Simulation summary

Q: What does PET-OMat-S (machine-learned potential) give for Co4RhIr3 in R3m?
A: The bulk modulus B is 247 GPa.

Task: estimate the MACE-MPA-0 (machine-learned potential) result for Al2Ti8CN5 in P-3m1.
Answer: bulk modulus B 206 GPa

Task: estimate the PET-OMat-S (machine-learned potential) result for WTiO5 in Cm.
Answer: bulk modulus B 157 GPa

Task: estimate the PET-OMAD-S (machine-learned potential) result for AlZrHf2N in Cmc2_1.
Answer: bulk modulus B 134 GPa

Task: estimate the r2SCAN+D3(BJ) result for GaAl5Te6 in Cm.
Answer: bulk modulus B 25 GPa

Task: estimate the r²SCAN result for Ir2Cr2TiHf3 in I4mm (remark: doubtful).
Answer: bulk modulus B 170 GPa

Q: What does HSE06 give for Zn2CaCs2S4 in C2/m?
A: The bulk modulus B is 30 GPa.

Q: What does GGA-PBEsol give for Cu3NiPt in Imm2?
A: The bulk modulus B is 202 GPa.

Q: What does MACE-MPA-0+D3(BJ) (machine-learned potential) give for InCdSbS in R3m?
A: The bulk modulus B is 48 GPa.

Q: What does GGA-PBEsol give for AlAu3Pd in C2/m?
A: The bulk modulus B is 161 GPa.

Task: estimate the HSE06 result for Y2O3 in C2/m.
Answer: bulk modulus B 151 GPa
When Y2O3 (Ia-3) is measured, the bulk modulus is 145 GPa.

Q: What does SevenNet-0 (machine-learned potential) give for SnAl4SiTe2 in I-4?
A: The bulk modulus B is 46 GPa.